Formula & Space group & Functional & Elastic constant (C11) [GPa] & Elastic constant (C12) [GPa] & Elastic constant (C13) [GPa] & Elastic constant (C22) [GPa] & Elastic constant (C23) [GPa] & Elastic constant (C33) [GPa] \\
\hline
Au$_2$S & Cmcm, #63 & DFT (r2SCAN) & 169 & 48.4 & 40.8 & 72.8 & 55.0 & 77.6 \\